When MnFe3PtNi3 (space group Cm) is calculated with PBEsol (remark: not the ground state), the mean density of states in a window of roughly ±0.2 eV centred on E_F is 1.266 states/eV per atom, the spin polarisation near the Fermi level is 0.77 % and the maximum local spin moment is 2.520 μB. We ran HSE06 on TiRu4In (space group F-43m) and found that its mean density of states in a window of roughly ±0.2 eV centred on E_F is 0.656 states/eV per atom. We ran PBEsol on Cu3Ga2Sn (space group Amm2) and found that its mean density of states in a window of roughly ±0.2 eV centred on E_F is 0.367 states/eV per atom. When CaAuGa6 (space group P4/mmm) (under 20 GPa) is calculated with vdW-DF3-opt2, the mean density of states in a window of roughly ±0.2 eV centred on E_F is 0.152 states/eV per atom.